Simulation summary

Within r2SCAN meta-GGA, Cu substituting for Al at the Σ5 (310)[001] symmetric tilt grain boundary in θ-CuAl2 (with 1.1 solute atoms per square nanometre) (remark: may include another fault beside the boundary) is found to have a shortest Cu-Al distance of 2.44 Å, a shortest Cu-Cu distance of 2.49 Å, a Bader charge of the Cu solute of -1.40 e and an expansion normal to the boundary, relative to the clean one of -0.06 Å.